Formula	Space group	Method	Result
cubic GdAlO3	-	r²SCAN shifted to the HSE06 gap	direct-transition absorption onset at α = 10 × 10⁴ cm⁻¹ 4.82 eV; direct optical absorption coefficient α at λ = 589 nm 0.00 per μm; theoretical maximum power conversion efficiency of a 0.5 μm thick solar cell from direct absorption 0.0 %
AgZnF3	Pm-3m, No. 221	r²SCAN shifted to the HSE06 gap	direct-transition absorption onset at α = 10 × 10⁴ cm⁻¹ 6.15 eV; direct optical absorption coefficient α at λ = 589 nm 0.00 per μm; theoretical maximum power conversion efficiency of a 0.5 μm thick solar cell from direct absorption 0.0 %
HfOS	P213	r²SCAN shifted to the HSE06 gap	direct-transition absorption onset at α = 10 × 10⁴ cm⁻¹ 4.85 eV; direct optical absorption coefficient α at λ = 589 nm 0.00 per μm; theoretical maximum power conversion efficiency of a 0.5 μm thick solar cell from direct absorption 0.0 %
bixbyite-type Fe2O3	-	r²SCAN+U shifted to the HSE06 gap	direct-transition absorption onset at α = 10 × 10⁴ cm⁻¹ 3.41 eV; direct optical absorption coefficient α at λ = 589 nm 0.00 per μm; theoretical maximum power conversion efficiency of a 0.5 μm thick solar cell from direct absorption 3.1 %
double perovskite Cs2NaBiBr6	-	r²SCAN shifted to the HSE06 gap + SOC	direct-transition absorption onset at α = 10 × 10⁴ cm⁻¹ 3.37 eV; direct optical absorption coefficient α at λ = 589 nm 0.00 per μm; theoretical maximum power conversion efficiency of a 0.5 μm thick solar cell from direct absorption 1.7 %
Sc2V2O7	C2/m, No. 12	r²SCAN+U shifted to the HSE06 gap	direct-transition absorption onset at α = 10 × 10⁴ cm⁻¹ 1.57 eV; theoretical maximum power conversion efficiency of a 0.5 μm thick solar cell from direct absorption 22.8 %
CsPaO3	Pm-3m, No. 221	r²SCAN shifted to the HSE06 gap	direct-transition absorption onset at α = 10 × 10⁴ cm⁻¹ 5.48 eV; direct optical absorption coefficient α at λ = 589 nm 0.00 per μm; theoretical maximum power conversion efficiency of a 0.5 μm thick solar cell from direct absorption 0.0 %
Cs2AgErCl6	Fm-3m	r²SCAN+rVV10 shifted to the HSE06 gap	direct-transition absorption onset at α = 10 × 10⁴ cm⁻¹ 5.95 eV; direct optical absorption coefficient α at λ = 589 nm 0.00 per μm; theoretical maximum power conversion efficiency of a 0.5 μm thick solar cell from direct absorption 0.0 %
cubic Y2O3	Ia-3, No. 206	r²SCAN shifted to the HSE06 gap	direct-transition absorption onset at α = 10 × 10⁴ cm⁻¹ 6.44 eV; direct optical absorption coefficient α at λ = 589 nm 0.00 per μm; theoretical maximum power conversion efficiency of a 0.5 μm thick solar cell from direct absorption 0.0 %
K2HfSnTe4	P2/m, No. 10	r²SCAN shifted to the HSE06 gap + SOC	direct-transition absorption onset at α = 10 × 10⁴ cm⁻¹ 1.45 eV; direct optical absorption coefficient α at λ = 589 nm 36 per μm; theoretical maximum power conversion efficiency of a 0.5 μm thick solar cell from direct absorption 4.6 %
Mg2Hg2SF6	Fd-3m, No. 227	r²SCAN shifted to the HSE06 gap	direct-transition absorption onset at α = 10 × 10⁴ cm⁻¹ 5.66 eV; direct optical absorption coefficient α at λ = 589 nm 0.00 per μm; theoretical maximum power conversion efficiency of a 0.5 μm thick solar cell from direct absorption 0.0 %
Cs2KCmCl6	Fm-3m, No. 225	r²SCAN+rVV10 shifted to the HSE06 gap	direct-transition absorption onset at α = 10 × 10⁴ cm⁻¹ 6.43 eV; direct optical absorption coefficient α at λ = 589 nm 0.00 per μm; theoretical maximum power conversion efficiency of a 0.5 μm thick solar cell from direct absorption 0.0 %
Rb2LiBiCl6	Fm-3m, No. 225	r²SCAN shifted to the HSE06 gap + SOC	direct-transition absorption onset at α = 10 × 10⁴ cm⁻¹ 3.89 eV; direct optical absorption coefficient α at λ = 589 nm 0.00 per μm; theoretical maximum power conversion efficiency of a 0.5 μm thick solar cell from direct absorption 0.1 %
K2LiGdCl6	Fm-3m, No. 225	r²SCAN+rVV10 shifted to the HSE06 gap	direct-transition absorption onset at α = 10 × 10⁴ cm⁻¹ 7.38 eV; direct optical absorption coefficient α at λ = 589 nm 0.00 per μm; theoretical maximum power conversion efficiency of a 0.5 μm thick solar cell from direct absorption 0.0 %
NaBi2Sb3O11	Pn-3, No. 201	r²SCAN shifted to the HSE06 gap	direct-transition absorption onset at α = 10 × 10⁴ cm⁻¹ 4.90 eV; direct optical absorption coefficient α at λ = 589 nm 0.00 per μm; theoretical maximum power conversion efficiency of a 0.5 μm thick solar cell from direct absorption 0.0 %
Fr2NaAsF6	Fm-3m, No. 225	r²SCAN shifted to the HSE06 gap	direct-transition absorption onset at α = 10 × 10⁴ cm⁻¹ 6.08 eV; direct optical absorption coefficient α at λ = 589 nm 0.00 per μm; theoretical maximum power conversion efficiency of a 0.5 μm thick solar cell from direct absorption 0.0 %
K2Li2IrO4	C2/m	r²SCAN shifted to the HSE06 gap	direct-transition absorption onset at α = 10 × 10⁴ cm⁻¹ 1.57 eV; direct optical absorption coefficient α at λ = 589 nm 22 per μm; theoretical maximum power conversion efficiency of a 0.5 μm thick solar cell from direct absorption 25.0 %
Sr6PbO8	Fm-3m, No. 225	r²SCAN shifted to the HSE06 gap	direct-transition absorption onset at α = 10 × 10⁴ cm⁻¹ 4.16 eV; direct optical absorption coefficient α at λ = 589 nm 0.00 per μm; theoretical maximum power conversion efficiency of a 0.5 μm thick solar cell from direct absorption 3.1 %
LiMgIrH6	P-43m, No. 215	r²SCAN shifted to the HSE06 gap	direct-transition absorption onset at α = 10 × 10⁴ cm⁻¹ 6.11 eV; direct optical absorption coefficient α at λ = 589 nm 0.00 per μm; theoretical maximum power conversion efficiency of a 0.5 μm thick solar cell from direct absorption 0.0 %
Fr2CaSnCl6	Fm-3m, No. 225	r²SCAN+rVV10 shifted to the HSE06 gap	direct-transition absorption onset at α = 10 × 10⁴ cm⁻¹ 4.69 eV; direct optical absorption coefficient α at λ = 589 nm 0.00 per μm; theoretical maximum power conversion efficiency of a 0.5 μm thick solar cell from direct absorption 0.0 %
Bi12GeO20	I23	r²SCAN shifted to the HSE06 gap + SOC	direct-transition absorption onset at α = 10 × 10⁴ cm⁻¹ 3.80 eV; direct optical absorption coefficient α at λ = 589 nm 0.00 per μm; theoretical maximum power conversion efficiency of a 0.5 μm thick solar cell from direct absorption 1.0 %
CoSc2O4	Fd-3m, No. 227	r²SCAN+U shifted to the HSE06 gap	direct-transition absorption onset at α = 10 × 10⁴ cm⁻¹ 5.32 eV; direct optical absorption coefficient α at λ = 589 nm 0.00 per μm; theoretical maximum power conversion efficiency of a 0.5 μm thick solar cell from direct absorption 0.0 %
Ag2NCl3	C2/m, No. 12	r²SCAN+rVV10 shifted to the HSE06 gap	direct-transition absorption onset at α = 10 × 10⁴ cm⁻¹ 0.71 eV; direct optical absorption coefficient α at λ = 589 nm 29 per μm; theoretical maximum power conversion efficiency of a 0.5 μm thick solar cell from direct absorption 10.9 %
Fr2NaTlF6	Fm-3m, No. 225	r²SCAN shifted to the HSE06 gap	direct-transition absorption onset at α = 10 × 10⁴ cm⁻¹ 6.10 eV; direct optical absorption coefficient α at λ = 589 nm 0.00 per μm; theoretical maximum power conversion efficiency of a 0.5 μm thick solar cell from direct absorption 0.0 %